DFT results

With HSE06 on r2SCAN geometries, we obtain for an O atom (bonded to 1 In, 2 Ga and 1 Zn; 3.12 Å from the defect) at an O vacancy holding one H (charge +1; as H on metal; the missing O was bonded to 1 In and 3 Ga; nearest metals Ga at 2.0 Å, Ga at 2.3 Å, Ga at 2.4 Å, In at 2.5 Å and Ga at 3.7 Å) in amorphous InGaZnO₄ (a-InGaZnO₄) (remark: such values missed their lab check; a learned potential made the glass) a ¹⁷O QCC (C_Q) of 2.55 MHz.